formula; space group; method; median energy of optical transitions [eV]
Rb2NaCoH6; P-3m1; HSE06+BSE; 6.935